formula, case, functional, remark, polarisation switching barrier [meV per 10-atom cell]
single-layer CuGaP2S6 with the CuInP2S6 structure, homogeneous polarization reversal with the lattice held fixed, PBEsol in Quantum ESPRESSO on VASP's geometries, not checked against measurements, 198.46